Computed values

* migration of Cl along a Σ3 [1-10](112) symmetric tilt grain boundary in fcc-Rh: r²SCAN (remark: this method missed its lab check) segregation energy relative to the most stable site in bulk Rh (negative = favourable) -1.13 eV